Simulation summary

| Compound | Space group | Case | Method | Remark | Work function [eV] |
|---|---|---|---|---|---|
| Hf2PSe | R3m | (11-20) facet, 3.6 Å thin film | HSE | doubtful | 4.2 |